r²SCAN predicts that tetragonal In2GeO2 (P-421m) has a density of 5.76 g/cm³, an energy above competing phases of 12 meV/atom and a cohesive energy of 4.10 eV/atom. HSE06 gives monoclinic K3SiTe3 (C2/m) a theoretical band gap of 2.60 eV. r2SCAN+rVV10 gives YGaO2 (R-3m) a net magnetic moment of 0.00 μB per atom. r²SCAN predicts that trigonal ZrTi3Cr2Mn3Fe3 (P3m1) (remark: the magnetic order is undecided) has a largest atomic moment of 2.36 μB, a magnetisation of 0.00 T and a size of the spin polarisation at Fermi level of 0.00 %. r²SCAN gives tetragonal BaNb2Ni (P4/nmm) a volume of 22.2 Å³ per atom. r²SCAN gives triclinic Ba2La2NbAs5 (P-1) a density of 5.65 g/cm³, an energy above competing phases of 176 meV/atom and a cohesive energy of 4.51 eV/atom. r²SCAN gives rhombohedral YMn3O5 (R3m) a bulk modulus of 146 GPa. r2SCAN+rVV10 predicts that tetragonal Be4As2S (116) (I-4m2) has a surface energy of 0.78 J/m². r²SCAN gives monoclinic K8Ag2WS8 (110) (C2) (remark: may be polar) a surface energy of 0.23 J/m². GW (G0W0@r2SCAN) gives rhombohedral C2NF3 (R3m) a theoretical band gap of 13.07 eV. r²SCAN predicts that monoclinic PdInF5 (C2/c) has a volume of 14.6 Å³ per atom. r²SCAN predicts that hexagonal ordered Mg0.6Cd0.4O (P63/mmc) has a density of 5.76 g/cm³, an energy above competing phases of 118 meV/atom and a cohesive energy of 4.32 eV/atom. r2SCAN+U predicts that SrTiAsF (P4/nmm) has a density of 4.71 g/cm³ and a states at Fermi level of 0.014 per eV per atom. r²SCAN predicts that V4MnNiIrSn (P4/mmm) (no spin) has a volume of 13.7 Å³ per atom. r2SCAN+U predicts that RbAgFeF6 (Pnma) has a volume of 16.1 Å³ per atom. r²SCAN predicts that orthorhombic FeNiSbAs (Pmn21) has a density of 8.12 g/cm³, an energy above competing phases of 82 meV/atom, a cohesive energy of 3.79 eV/atom and a states at Fermi level of 0.32 per eV per atom. PBEsol gives LaTh3Cr8Si8 (P4/mmm) a largest atomic moment of 2.07 μB, a magnetisation of 0.00 T, a size of the spin polarisation at Fermi level of 0.00 % and a lead of parallel spins over the best other order of -129 meV per magnetic atom. r²SCAN predicts that rhombohedral ZrNb2Fe4Ni (R3m) has a formation energy of -0.07 eV per atom. r²SCAN predicts that rhombohedral Nb3V2Mn7 (0001) (R3m) has a surface energy of 2.21 J/m². r2SCAN+rVV10 predicts that tetragonal ordered Cd2PI0.5Br0.5 (I-42m) has a density of 4.96 g/cm³, an energy above competing phases of 45 meV/atom and a cohesive energy of 2.30 eV/atom. r2SCAN+rVV10 predicts that NiAs-type titanium arsenide has a net magnetic moment of 0.00 μB per atom. r²SCAN predicts that monoclinic CeCoC (P21/c) has a volume of 14.7 Å³ per atom. G0W0@HSE06 predicts that monoclinic Cs8MoAs14O4 (C2) (start: HSE06) has a least direct gap by G0W0 from HSE06 of 2.87 eV and an excess of the least direct gap over the band gap by G0W0 from HSE06 of 0.01 eV. AMSET (on r2SCAN's bands) predicts that Cu3In2Ga3P2S6 (I-42m) has a mobility of electrons in the cell of 787.8 cm²/(V s) and a mobility of holes in the cell of 50.8 cm²/(V s).